Simulation summary

When V₅ZrCN₅ (P3m1) is calculated with PBEsol, the energy of formation is -1.1 eV/atom. When Pd₃Pt₂Ge₂Si₃ (P3m1) is calculated with r2SCAN, the energy of formation is -0.2 eV/atom. When TiCuSb (P63/mmc) is calculated with PBEsol, the energy of formation is -0.2 eV/atom. We ran PBE on Sr2TiBiSe6 (P4/mmm) and found that its energy of formation is -0.9 eV/atom. We ran PET-OMAD-S (machine-learned potential) on NbTiSi₄ (Amm2) and found that its energy of formation is -0.6 eV/atom. We ran rev-vdW-DF2 on Zr2TiN3 (P-3m1) and found that its energy of formation is -2.0 eV/atom. When ordered Ge₀.₂₅Si₀.₇₅O₂ (P3m1) is calculated with RPBE (remark: doubtful: it includes the strain energy of another functional's geometry), the energy of formation is -2.3 eV/atom. When NbRe5 (Cmmm) is calculated with r2SCAN (remark: doubtful: it includes the strain energy of another functional's geometry), the energy of formation is 0.1 eV/atom.